DFT results

anatase TiO2 with 2 Y for Ti and 2 interstitial Li in 8 formula units, lowest arrangement found, stress-free, space group P-1
functional: r²SCAN+rVV10
remark: not checked against measurements; the anatase cell is partly reconstructed
average length of the bonds to titanium: 1.916 Å
minimum bond length around Ti: 1.827 Å
ECoN(Ti): 5.2
maximum Ti displacement from the ideal position: 0.59 Å
average length of the bonds to yttrium: 2.328 Å
minimum bond length around Y: 2.219 Å

bare TiN(100), (benzene)(1,3-cyclohexadiene)ruthenium adsorbed, 1.16 nm² cell
functional: optB88-vdW//r²SCAN+rVV10
remark: not checked against measurements; the adsorbed molecule has a nearly broken bond
molecular adsorption energy (negative if bound): -1.15 eV

free-standing (110)-cut slab of CaF₂-type CeO2 (Fm-3m) containing 8 cation planes, with 2 NH in place of 2 O per face in a 42 Å² surface unit cell
functional: HSE06 on r²SCAN+rVV10 geometries
remark: this method missed its lab check; sensitive to the arrangement of H; the k-mesh can miss a band edge
IE from the bulk valence band edge (two-face mean): 6.21 eV

CaCu5-type SrCu5
functional: r²SCAN
remark: not checked against measurements
Sr s-state weight in the summed PDOS at EF: 6 %
percentage Sr p character of the projected density of states at the Fermi level: 1 %
PDOS_Sr-d(EF)/ΣPDOS(EF): 10 %
Cu s-state weight in the summed PDOS at EF: 36 %
percentage Cu p character of the projected density of states at the Fermi level: 23 %
PDOS_Cu-d(EF)/ΣPDOS(EF): 24 %

SiH3SiH adsorbed on the (10-12) facet of TaSi2 with Si as the terminating layer
functional: rev-vdW-DF2
remark: this method missed its lab check
formation energy w.r.t. SiH4(g) + H2(g): -1.33 eV

Mg6 supported on H-capped Si(111), with a single H atom per top-layer Si atom, most favorable adsorption geometry found, cluster unreacted with the surface
functional: rev-vdW-DF2
remark: the same calculation in r2SCAN+rVV10 missed its lab check; a larger cell may hold a lower, longer shape; rests on an intact structure that is metastable against reacting with the surface
reaction energy for cluster(N) → cluster(N−1) + isolated adatom, all adsorbed: 0.53 eV
fragmentation energy into adsorbed clusters of 4 and 2 atoms: 0.75 eV

the gas-phase ion-pair formation e⁻ + TeOF → TeO⁺ + F⁻ + e⁻
functional: B2GP-PLYP-D3(BJ)//ωB97X-D3(BJ)
remark: not checked against measurements
Eth (thermochemical, 0 K): 9.36 eV

the gas-phase dissociation Mo(MeCp)(CO)⁺ → Mo(CO) + MeCp⁺
functional: ωB97M-V//ωB97X-D3(BJ)
remark: not checked against measurements; a ground state's spin is unsure
ΔE of dissociation at 0 K: 5.88 eV

amorphous indium gallium zinc oxide with an atomic ratio of In:Ga:Zn = 3:2:1, metal with the most spin at an O vacancy holding one H (charge 0; with one electron trapped on metals)
functional: HSE06 on r²SCAN geometries
remark: not checked against measurements; a learned potential made the glass; this method's Ga and In couplings were 30 to 70% too small in two measured radicals; the isotropic part lacks core polarization; such forms are almost never the stable ones; most sites may ionize in a larger cell
isotropic ¹¹⁵In hyperfine coupling (mean over 4 sites where that is In): 3810 MHz
¹¹⁵In isotropic hyperfine constant A_iso (lowest of the 4 sites at which that atom is In): 2266 MHz
¹¹⁵In isotropic hyperfine parameter a_iso (upper end of the range over 4 sites where that metal is In): 5352 MHz
scatter (1σ) of the isotropic ¹¹⁵In hyperfine coupling (over 4 sites where that is In): 1586 MHz

amorphous Ga-Zn oxide (Ga:Zn = 2:1), Ga atom (with a share of the trapped electrons; neighbours O at 1.86, 1.91, 2.05 and 2.08 Å; nearest metal Zn at 2.35 Å; 1.82 Å from the defect) at an O vacancy (charge 0; the missing O was bonded to 1 Ga and 2 Zn; nearest metals Zn at 1.3 Å, Ga at 1.8 Å, Zn at 2.8 Å, Ga at 3.0 Å and Zn at 3.1 Å)
functional: r²SCAN
remark: a learned potential made the glass; includes a lasting rearrangement of the glass
s-electron gain inside the atomic sphere vs. the same atom with no defect: 0.08

Ru substituting for Ta in amorphous Ta4N, site-averaged
functional: RPBE on r²SCAN geometries
remark: not checked against measurements; a learned potential made the glass
substitutional energy with respect to bulk ruthenium and bulk tantalum: 0.08 eV

the reactant complex of the gas-phase reaction HfI4 + Si(CH3)(OSiH3)3 → Hf(CH3)I3 + SiI(OSiH3)3, singlet; second reactant: a molecular model of a methyl; surface modeled: a low-k organosilicate
functional: PW6B95-D3(BJ)//ωB97X-D3(BJ)
remark: not checked against measurements
ΔH_298 with respect to the isolated reactants: -49.8 kJ mol⁻¹

gas-phase dissociation ZnCl(OPh) → ZnCl + OPh
functional: ωB97M-V//ωB97X-D3(BJ)
remark: not checked against measurements
bond dissociation energy (BDE) at 0 K: 2.87 eV

an adlayer of atomic F on Si/Ti-terminated Ti5Si3(0001), 1.44 nm² cell
functional: rev-vdW-DF2
remark: not checked against measurements; the program warned about an electronic state
ΔEf per adsorbate at 0.7 nm^-2 vs. F2(g), mean: -5.32 eV
ΔEf per adsorbate at 2.1 nm^-2 vs. F2(g), mean: -5.31 eV

aqueous hydrolysis of the silicon–nitrogen bond by H2O in silicon nitride modeled as the Si(NH2)3-NHSiF3 cluster, in neat water with 3 additional explicit waters, associative route
functional: PBE0-D3(BJ)/SMD//B3LYP-D4
remark: this method missed its lab check; in ωB97M-V/SMD it lies below a neighboring minimum, so is no barrier from that side
ΔG(separated reactants → TS2) at 25 °C with 2 H transfers in TS2: 60.9 kJ mol⁻¹

Ce-substituted anatase TiO2 (1 Ce on Ti sites per 8 formula units), stress-free, space group Cm, the ideal anatase cell's axes a ≤ b
functional: GGA-PBEsol
remark: not checked against measurements; functionals give different space groups; the cell is polar, so this may be a frozen ferroelectric's response; includes local shifts around the defects
point-charge polarization with formal ionic charges: 7.9 μC/cm2